{"formula": "ZrTa2N", "sg": "P4/nmm", "case": "(001) surface", "xc": "DFT (r2SCAN)", "surface energy per unit area [J m⁻²]": 1.9}
{"formula": "AuNaPd2Si2(130)", "sg": "Imma, No. 74", "xc": "DFT (r2SCAN)", "surface energy per unit area [J m⁻²]": 0.9}